Calculated properties

rev-vdW-DF2//r2SCAN+rVV10 run on bare Cr2O3(01-12), reaction Cr(HCOO)3* + 3 H* (on O) → Cr vacancy holding 3 H + Cr(HCOO)3(g) at a top Cr atom (originally bonded to 5 O), 1.32 nm² cell (remark: not checked against measurements; a state may be metastable; the last uptake includes an O atom's return to its site) finished: ΔE_des of the etch product = 4.78 eV
r2SCAN+rVV10 run on bare (010) face of beta-phase Ga2O3, reaction GaCl3(DME)* + 3 H* (on O) → Ga vacancy holding 3 H + GaCl3(DME)(g) (DME = 1,2-dimethoxyethane) at a top Ga atom (originally bonded to 3 O), surface unit cell of 1.37 nm² (remark: not checked against measurements; a state may be metastable; the surface is metastable, as it has a lower form) finished: ΔE_des of the etch product = 3.80 eV
r2SCAN+rVV10 run on β-ZrF4(100) surface, reaction Zr(DME)* + 4 F* → Zr vacancy + ZrF4(DME)(g) (DME = 1,2-dimethoxyethane) at a top Zr atom (originally bonded to 6 F), surface unit cell of 1.54 nm² (remark: not checked against measurements) finished: ΔE_des of the etch product = 3.86 eV
r2SCAN+rVV10 run on β-ZrF4(100) surface, reaction Zr(OH)2* + 2 F* → Zr vacancy + ZrF2(OH)2(g) at a top Zr atom (originally bonded to 6 F), surface unit cell of 1.54 nm² (remark: not checked against measurements) finished: ΔE_des of the etch product = 3.96 eV